DFT results

* ordered Si₀.₅Sn₀.₅ (Pnnm), (100) facet, H-terminated 12.0 Å slab: HSE film thickness t between the outermost non-hydrogen atom centers 10.70 Å, smallest separation between two non-hydrogen atoms 2.337 Å